First-principles data

r2SCAN gives Mn2CoGe2 [Pnma] a net moment of 1.5 μB per atom.
HSEsol predicts that Ba2SrAg3P3 [P3m1] has a net moment of 0.0 μB per atom.